r²SCAN predicts that Zr3VFe4 in P4/mmm, No. 123 has an interband ε2 (0.5 eV) of 53, an interband ε2 (0.75 eV) of 32, an interband ε2 (1 eV) of 25, an interband ε2 (1.25 eV) of 26, an interband ε2 (1.5 eV) of 24 and an interband ε2 (2 eV) of 20.
HSE gives C12H10Cl2Cu2N2 in P21/c, No. 14 a computed least direct gap of 1.87 eV and a computed band gap with spin-orbit coupling of 1.81 eV.